Calculated properties

- B19 WIr in Pmma, -2.25% biaxial strain in the (010) plane: rVV10 lowest q = 0 optical phonon frequency ν<sub>opt</sub> (minus sign if imaginary) 100.2 1/cm
- Sc<sub>2</sub>YAl<sub>2</sub>N<sub>5</sub> in R3m, +1.5% biaxial strain in the (0001) plane: HISS lowest q = 0 optical phonon frequency ν<sub>opt</sub> (minus sign if imaginary) 116.8 1/cm